DFT results

monoclinic potassium hexafluoroyttrate, holes / r²SCAN with spin–orbit coupling (remark: The holes are so heavy that they may hop rather than move in bands, which the calculation assumes) / Seebeck coefficient α for a doping density of 1e+18/cm³ at 600 K: 867 μV K⁻¹ / Seebeck coefficient α for a doping density of 1e+19/cm³ at 600 K: 669 μV K⁻¹ / Seebeck coefficient α for a doping density of 1e+20/cm³ at 600 K: 470 μV K⁻¹ / Seebeck coefficient α for a doping density of 1e+21/cm³ at 600 K: 272 μV K⁻¹
rhombohedral NdRbTe2 (R-3m), electrons / HSE06 / Seebeck coefficient α for a doping density of 1e+18/cm³ at 600 K: -617 μV K⁻¹ / Seebeck coefficient α for a doping density of 1e+19/cm³ at 600 K: -420 μV K⁻¹ / Seebeck coefficient α for a doping density of 1e+20/cm³ at 600 K: -229 μV K⁻¹ / Seebeck coefficient α for a doping density of 1e+21/cm³ at 600 K: -82 μV K⁻¹
tetragonal Ga2GeSe (I-42d), electrons / HSE06 with spin–orbit coupling / Seebeck coefficient α for a doping density of 1e+18/cm³ at 600 K: -256 μV K⁻¹ / Seebeck coefficient α for a doping density of 1e+19/cm³ at 600 K: -116 μV K⁻¹ / Seebeck coefficient α for a doping density of 1e+20/cm³ at 600 K: -124 μV K⁻¹
monoclinic Y2O4 (C2/m), electrons / r²SCAN with spin–orbit coupling / Seebeck coefficient α for a doping density of 1e+18/cm³ at 600 K: -756 μV K⁻¹ / Seebeck coefficient α for a doping density of 1e+19/cm³ at 600 K: -558 μV K⁻¹ / Seebeck coefficient α for a doping density of 1e+20/cm³ at 600 K: -363 μV K⁻¹ / Seebeck coefficient α for a doping density of 1e+21/cm³ at 600 K: -187 μV K⁻¹
zinc-blende beryllium oxide, electrons / r²SCAN with spin–orbit coupling / Seebeck coefficient α for a doping density of 1e+18/cm³ at 600 K: -586 μV K⁻¹ / Seebeck coefficient α for a doping density of 1e+19/cm³ at 600 K: -388 μV K⁻¹ / Seebeck coefficient α for a doping density of 1e+20/cm³ at 600 K: -199 μV K⁻¹ / Seebeck coefficient α for a doping density of 1e+21/cm³ at 600 K: -61 μV K⁻¹
orthorhombic AgLaSrSeS2 (Cmcm), electrons / r²SCAN with spin–orbit coupling / Seebeck coefficient α for a doping density of 1e+18/cm³ at 600 K: -609 μV K⁻¹ / Seebeck coefficient α for a doping density of 1e+19/cm³ at 600 K: -411 μV K⁻¹ / Seebeck coefficient α for a doping density of 1e+20/cm³ at 600 K: -218 μV K⁻¹ / Seebeck coefficient α for a doping density of 1e+21/cm³ at 600 K: -67 μV K⁻¹
B1 cadmium selenide, holes / r²SCAN with spin–orbit coupling (remark: The undoped crystal's own electrons and holes change the coefficient by 10 μV/K or more up to 10²⁰ per cm³ at 300 K, up to 10²¹ at 600 K and up to 10²¹ at 900 K, and the second set's often at heavier doping and lower temperature too. Those values hang on the overlap, and on giving electrons and holes the same relaxation time. r2SCAN can close a real gap. HSE06 gives these bands a gap of 0.27 eV) / Seebeck coefficient α for a doping density of 1e+18/cm³ at 600 K: 23 μV K⁻¹ / Seebeck coefficient α for a doping density of 1e+19/cm³ at 600 K: 33 μV K⁻¹ / Seebeck coefficient α for a doping density of 1e+20/cm³ at 600 K: 116 μV K⁻¹ / Seebeck coefficient α for a doping density of 1e+21/cm³ at 600 K: 176 μV K⁻¹
K2TiSi6O15 (P-1), electrons / r²SCAN with spin–orbit coupling (remark: The electrons are so heavy that they may hop rather than move in bands, which the calculation assumes) / Seebeck coefficient α for a doping density of 1e+18/cm³ at 600 K: -792 μV K⁻¹ / Seebeck coefficient α for a doping density of 1e+19/cm³ at 600 K: -594 μV K⁻¹ / Seebeck coefficient α for a doping density of 1e+20/cm³ at 600 K: -395 μV K⁻¹ / Seebeck coefficient α for a doping density of 1e+21/cm³ at 600 K: -195 μV K⁻¹
monoclinic Nb3BiO9 (P21/m), holes / r²SCAN with spin–orbit coupling / Seebeck coefficient α for a doping density of 1e+18/cm³ at 600 K: 729 μV K⁻¹ / Seebeck coefficient α for a doping density of 1e+19/cm³ at 600 K: 531 μV K⁻¹ / Seebeck coefficient α for a doping density of 1e+20/cm³ at 600 K: 333 μV K⁻¹ / Seebeck coefficient α for a doping density of 1e+21/cm³ at 600 K: 140 μV K⁻¹
orthorhombic RhZrP (Pnma), electrons / HSE06 with spin–orbit coupling / Seebeck coefficient α for a doping density of 1e+18/cm³ at 600 K: -1 μV K⁻¹ / Seebeck coefficient α for a doping density of 1e+19/cm³ at 600 K: -4 μV K⁻¹ / Seebeck coefficient α for a doping density of 1e+20/cm³ at 600 K: -34 μV K⁻¹ / Seebeck coefficient α for a doping density of 1e+21/cm³ at 600 K: -36 μV K⁻¹
monoclinic SrTeS2 (C2/c), electrons / r²SCAN with spin–orbit coupling (remark: The undoped crystal's own electrons and holes change the coefficient by 10 μV/K or more up to 10¹⁸ per cm³ at 900 K, and the second set's often at heavier doping and lower temperature too. Those values hang on the gap, and on giving electrons and holes the same relaxation time. r2SCAN usually makes a gap too narrow. HSE06 gives these bands a gap of 1.45 eV) / Seebeck coefficient α for a doping density of 1e+18/cm³ at 600 K: -558 μV K⁻¹ / Seebeck coefficient α for a doping density of 1e+19/cm³ at 600 K: -363 μV K⁻¹ / Seebeck coefficient α for a doping density of 1e+20/cm³ at 600 K: -191 μV K⁻¹ / Seebeck coefficient α for a doping density of 1e+21/cm³ at 600 K: -94 μV K⁻¹
orthorhombic Sc2TeSe2 (Immm), holes / HSE06 with spin–orbit coupling / Seebeck coefficient α for a doping density of 1e+18/cm³ at 600 K: 439 μV K⁻¹ / Seebeck coefficient α for a doping density of 1e+19/cm³ at 600 K: 250 μV K⁻¹ / Seebeck coefficient α for a doping density of 1e+20/cm³ at 600 K: 120 μV K⁻¹ / Seebeck coefficient α for a doping density of 1e+21/cm³ at 600 K: 69 μV K⁻¹